| Crystal | Symmetry | Case | Method | Remark | ΔE_sub [eV] |
|---|---|---|---|---|---|
| Pt1 S3 Se1 Ta1 | P3m1, #156 | arsenic-for-sulfur substitution (AsS) (site 2 of 3), sublattice concentration 1/12 | PW91 | doubtful: it includes the strain energy of another functional's geometry | 0.80 |